Computed values

rearranged fluorinated h-La2O3(0001) (with F) plus 5.0 nm⁻² of adsorbed HF, surface area of 1.20 nm² per cell by HSE06//r2SCAN+rVV10 (remark: a rebuilt layer, which a real surface needn't reach) => ΔV_vac relative to the unmodified surface, referenced to the bulk-like potential in the slab interior -0.51 eV
In-Ga-Zn oxide (amorphous, 2:3:1 metal atomic ratio), In atom (bonded to 5 O at 2.08 to 2.18 Å), melt-quench model no. 7, without defects by r2SCAN (remark: such values missed their lab check, which had only other elements; a learned potential made the glass) => ¹¹⁵In NMR quadrupolar coupling parameter C_Q 251 MHz, EFG asymmetry parameter η 0.53
the reactant complex of the gas-phase insertion RuF5 + SiF2 → Ru(SiF3)F4, quartet by PW6B95-D3(BJ)//ωB97X-D3(BJ) (remark: not checked against measurements) => enthalpy minus the summed enthalpies of the isolated reactants, all at 298 K -180.2 kJ/mol
clean (101)-oriented anatase-type TiO2 surface, surface Ti atom (bonded to 5 O, and to N of the adsorbate; 0.6 Å below the adsorbate-free surface's top heavy atom; one of 3 alike) beside the adsorbed product of the step Ta(NMe2)5 → Ta(NMe2)4* + NMe2*, at a coverage of 0.86/nm² by PBEsol ΔSCF on r2SCAN+rVV10 geometries (remark: its lab check passed, but had no case like this; its calibration, in a metal, may not carry over; the product may have lower forms; less sure, as electrons probably drifted into a level that the hole pulls down; less sure for a transition metal in a compound) => Ti 2p3/2 binding energy (referenced to the vacuum level of the adsorbate-free surface, calibrated to one measured line) 462.67 eV
beta-Si3N4 [P63/m], Hf on Si's site next to a vacancy of N, on the N site with 3 Si neighbours at a mean 1.73 Å, net spin 0 μB at charge -1 and 1 μB at charge -2, in a metastable form at charge -2 by HISS => configuration coordinate displacement ΔQ for the -1/-2 transition 1.47 amu^½ Å, peak atomic displacement for the -1/-2 charge-state pair 0.09 angstrom
OsSc3C4 [Immm] by TASK (remark: not checked against measurements; the lattice has imaginary phonons at 295 K in one or more functionals) => total Fermi surface area, summed over both spins 16.9 Å⁻², Fermi velocity averaged over the Fermi surface 5.02 ×10⁵ m/s, g(EF), electronic density of states per atom at the Fermi level 0.253 states/(eV atom)
P-substituted GaAs (F-43m, 1.56% P occupancy on the As site, 3.4×10²⁰ cm⁻³), neutral dopants in a periodic supercell, undoped r2SCAN lattice parameters, without SOC by r2SCAN (remark: not checked against measurements) => no. of free carriers per dopant (host conduction or valence band) 0.00
bare Co(0001), surface Co atom (bonded to 9 Co, and to Cl of the adsorbate; 0.2 Å above the adsorbate-free surface's top heavy atom; one of 3 alike) beside intact adsorbed AlCl3, coverage 1.19 per nm² by RPBE ΔSCF on r2SCAN+rVV10 geometries (remark: its lab check passed, but had no case like this; at best metastable, as a reacted form is lower; about the mean of a spin-split line) => EB(Co 2p3/2) − EB(substrate Co 2p3/2) -0.20 eV